Relaxed structures from a DFT study of adsorbed atomic C on the (110) surface of W (Im-3m); unreconstructed, with the step along [1-11], on the vicinal (5 4 -1) surface with terraces 11.6 Å wide, one C per 8.2 Å of step

They can include metastable forms, forms that only their symmetry keeps from distorting, and reference structures, such as a clean host or a free molecule. Many lattices were held, and may come from another functional.

A slab (1 C and 69 W atoms), relaxed in PBEsol with the first 33 atoms held:
70
Lattice="8.2008 0 0 0 11.8105 0 0 0 24.7" pbc="T T F"
W 0.911 7.592 5.492
W 3.645 7.592 5.492
W 6.378 7.592 5.492
W 1.822 10.123 5.979
W 4.556 10.123 5.979
W 7.29 10.123 5.979
W 0 0.844 6.466
W 2.734 0.844 6.466
W 5.467 0.844 6.466
W 0.911 3.374 6.954
W 3.645 3.374 6.954
W 6.378 3.374 6.954
W 1.822 5.905 7.441
W 4.556 5.905 7.441
W 7.29 5.905 7.441
W 0 8.436 7.928
W 2.734 8.436 7.928
W 5.467 8.436 7.928
W 0.911 10.967 8.415
W 3.645 10.967 8.415
W 6.378 10.967 8.415
W 1.822 1.687 8.902
W 4.556 1.687 8.902
W 7.29 1.687 8.902
W 0 4.218 9.389
W 2.734 4.218 9.389
W 5.467 4.218 9.389
W 0.911 6.749 9.876
W 3.645 6.749 9.876
W 6.378 6.749 9.876
W 1.822 9.28 10.363
W 4.556 9.28 10.363
W 7.29 9.28 10.363
W 0.002 11.803 10.849
W 2.735 11.805 10.852
W 5.464 11.804 10.851
W 0.905 2.53 11.321
W 3.636 2.535 11.324
W 6.372 2.528 11.319
W 1.8 5.073 11.83
W 4.533 5.074 11.825
W 7.252 5.072 11.832
W 2.689 7.596 12.334
W 5.43 7.599 12.316
W 8.167 7.617 12.321
W 0.906 10.126 12.801
W 3.621 10.109 12.823
W 6.37 10.115 12.805
W 1.828 0.834 13.29
W 4.553 0.829 13.281
W 7.29 0.823 13.281
W 8.196 3.345 13.765
W 2.724 3.388 13.768
W 5.462 3.359 13.751
W 0.789 5.902 14.217
W 3.663 5.925 14.289
W 6.355 5.92 14.298
W 4.596 8.461 14.672
W 7.29 8.452 14.665
W 1.842 8.32 14.805
W 0.025 10.965 15.17
W 2.739 10.96 15.172
W 5.468 10.982 15.174
W 6.397 1.645 15.621
W 0.941 1.666 15.63
W 3.66 1.684 15.635
C 2.175 6.437 15.752
W 4.659 4.107 16.036
W 7.341 4.105 16.024
W 1.912 4.358 16.049

A slab (1 C and 69 W atoms), relaxed in PBEsol with the first 33 atoms held:
70
Lattice="8.2008 0 0 0 11.8105 0 0 0 24.7" pbc="T T F"
W 0.911 7.592 5.492
W 3.645 7.592 5.492
W 6.378 7.592 5.492
W 1.822 10.123 5.979
W 4.556 10.123 5.979
W 7.29 10.123 5.979
W 0 0.844 6.466
W 2.734 0.844 6.466
W 5.467 0.844 6.466
W 0.911 3.374 6.954
W 3.645 3.374 6.954
W 6.378 3.374 6.954
W 1.822 5.905 7.441
W 4.556 5.905 7.441
W 7.29 5.905 7.441
W 0 8.436 7.928
W 2.734 8.436 7.928
W 5.467 8.436 7.928
W 0.911 10.967 8.415
W 3.645 10.967 8.415
W 6.378 10.967 8.415
W 1.822 1.687 8.902
W 4.556 1.687 8.902
W 7.29 1.687 8.902
W 0 4.218 9.389
W 2.734 4.218 9.389
W 5.467 4.218 9.389
W 0.911 6.749 9.876
W 3.645 6.749 9.876
W 6.378 6.749 9.876
W 1.822 9.28 10.363
W 4.556 9.28 10.363
W 7.29 9.28 10.363
W 2.734 0.002 10.844
W 5.468 0 10.838
W 0 11.808 10.845
W 0.902 2.539 11.318
W 3.633 2.536 11.32
W 6.368 2.539 11.316
W 1.788 5.084 11.845
W 4.521 5.084 11.843
W 7.258 5.082 11.843
W 2.692 7.598 12.341
W 5.432 7.595 12.326
W 8.166 7.6 12.325
W 0.919 10.122 12.81
W 3.652 10.118 12.773
W 6.375 10.123 12.794
W 1.81 0.836 13.291
W 4.551 0.836 13.268
W 7.273 0.853 13.251
W 2.716 3.376 13.757
W 5.45 3.381 13.755
W 8.194 3.369 13.763
W 0.884 5.931 14.307
W 3.617 5.929 14.304
W 6.356 5.91 14.303
W 7.277 8.428 14.665
W 1.806 8.457 14.696
W 4.562 8.463 14.665
W 2.808 10.98 15.244
W 5.456 10.973 15.182
W 8.105 10.952 15.231
W 0.981 1.645 15.647
W 6.411 1.645 15.599
W 3.693 1.683 15.622
W 1.875 4.122 16.035
W 4.62 4.144 16.028
W 7.352 4.106 16.031
C 1.355 10.725 16.504

A slab (1 C and 69 W atoms), relaxed in PBEsol with the first 33 atoms held:
70
Lattice="8.2008 0 0 0 11.8105 0 0 0 24.7" pbc="T T F"
W 0.911 7.592 5.492
W 3.645 7.592 5.492
W 6.378 7.592 5.492
W 1.822 10.123 5.979
W 4.556 10.123 5.979
W 7.29 10.123 5.979
W 0 0.844 6.466
W 2.734 0.844 6.466
W 5.467 0.844 6.466
W 0.911 3.374 6.954
W 3.645 3.374 6.954
W 6.378 3.374 6.954
W 1.822 5.905 7.441
W 4.556 5.905 7.441
W 7.29 5.905 7.441
W 0 8.436 7.928
W 2.734 8.436 7.928
W 5.467 8.436 7.928
W 0.911 10.967 8.415
W 3.645 10.967 8.415
W 6.378 10.967 8.415
W 1.822 1.687 8.902
W 4.556 1.687 8.902
W 7.29 1.687 8.902
W 0 4.218 9.389
W 2.734 4.218 9.389
W 5.467 4.218 9.389
W 0.911 6.749 9.876
W 3.645 6.749 9.876
W 6.378 6.749 9.876
W 1.822 9.28 10.363
W 4.556 9.28 10.363
W 7.29 9.28 10.363
W 8.199 0.002 10.842
W 2.734 11.807 10.849
W 5.459 11.804 10.844
W 0.904 2.539 11.315
W 3.634 2.533 11.318
W 6.366 2.537 11.314
W 1.797 5.075 11.834
W 4.538 5.079 11.843
W 7.262 5.089 11.843
W 2.735 7.575 12.282
W 5.463 7.606 12.336
W 8.186 7.606 12.342
W 0.903 10.129 12.776
W 3.627 10.11 12.812
W 6.377 10.13 12.815
W 7.253 0.881 13.243
W 1.802 0.834 13.291
W 4.527 0.827 13.285
W 2.721 3.37 13.754
W 5.444 3.381 13.756
W 8.182 3.383 13.754
W 0.905 5.909 14.277
W 3.644 5.927 14.286
W 6.384 5.942 14.319
W 1.884 8.388 14.673
W 4.608 8.457 14.677
W 7.369 8.479 14.758
W 2.641 10.927 15.248
W 5.395 10.987 15.171
W 8.119 11.06 15.199
W 3.648 1.644 15.63
W 0.945 1.695 15.622
W 6.384 1.67 15.601
W 1.893 4.141 16.021
W 4.611 4.13 16.028
W 7.331 4.129 16.028
C 0.924 9.545 15.999

A slab (1 C and 69 W atoms), relaxed in PBEsol with the first 33 atoms held:
70
Lattice="8.2008 0 0 0 11.8105 0 0 0 24.7" pbc="T T F"
W 0.911 7.592 5.492
W 3.645 7.592 5.492
W 6.378 7.592 5.492
W 1.822 10.123 5.979
W 4.556 10.123 5.979
W 7.29 10.123 5.979
W 0 0.844 6.466
W 2.734 0.844 6.466
W 5.467 0.844 6.466
W 0.911 3.374 6.954
W 3.645 3.374 6.954
W 6.378 3.374 6.954
W 1.822 5.905 7.441
W 4.556 5.905 7.441
W 7.29 5.905 7.441
W 0 8.436 7.928
W 2.734 8.436 7.928
W 5.467 8.436 7.928
W 0.911 10.967 8.415
W 3.645 10.967 8.415
W 6.378 10.967 8.415
W 1.822 1.687 8.902
W 4.556 1.687 8.902
W 7.29 1.687 8.902
W 0 4.218 9.389
W 2.734 4.218 9.389
W 5.467 4.218 9.389
W 0.911 6.749 9.876
W 3.645 6.749 9.876
W 6.378 6.749 9.876
W 1.822 9.28 10.363
W 4.556 9.28 10.363
W 7.29 9.28 10.363
W 0.003 0.003 10.847
W 5.471 0.002 10.846
W 2.73 11.809 10.844
W 0.899 2.537 11.326
W 3.635 2.535 11.316
W 6.371 2.545 11.323
W 1.786 5.081 11.835
W 4.518 5.077 11.848
W 7.248 5.078 11.841
W 2.696 7.594 12.327
W 5.425 7.595 12.33
W 8.161 7.596 12.32
W 0.905 10.124 12.799
W 3.637 10.114 12.794
W 6.379 10.116 12.799
W 4.589 0.81 13.228
W 1.839 0.842 13.295
W 7.317 0.846 13.289
W 2.708 3.374 13.737
W 5.44 3.36 13.766
W 8.178 3.386 13.773
W 3.596 5.915 14.318
W 6.313 5.912 14.328
W 0.834 5.981 14.269
W 4.564 8.437 14.675
W 1.819 8.452 14.678
W 7.288 8.453 14.676
W 5.474 10.969 15.145
W 2.727 10.948 15.153
W 0.008 10.989 15.175
W 3.715 1.581 15.639
W 6.445 1.655 15.621
W 1.001 1.689 15.725
W 7.289 4.138 16.045
W 1.801 4.231 16.024
W 4.55 4.057 16.069
C 2.696 2.708 16.937
